At the rev-vdW-DF2 level, SbCl5 in P63/mmc shows a crystal density of 2.65 g/cm3 and an E_compound − E_competing phases of 29 meV atom⁻¹.
According to r²SCAN, LaAg2Zn3 in P6/mmm has an incompressibility of 85 GPa.
At the r²SCAN level, Zr23S32 in P1 shows a crystal density of 4.65 g/cm3, an E_compound − E_competing phases of 58 meV atom⁻¹, a cohesive energy Ec of 5.91 eV per atom and a total density of states (TDOS) at EF of 0.29 per eV per atom.
According to r²SCAN, the (10-12) face of SnIrMg2 in P6_3/mmc has a work function of 3.85 eV.